First-principles data

BLYP predicts that a neutral Hf vacancy (6-fold site) in Hf10PtSb5 in C2 (32-atom cell) has a density of states within about 0.4 eV of the Fermi level of 0.761 states/eV per atom.
DFT-r2SCAN predicts that the point defect v_Nb^0 (site 3 of 3) in TaNb3VN5 in P3m1 (40-atom host supercell) has a density of states within about 0.4 eV of the Fermi level of 0.224 states/eV per atom.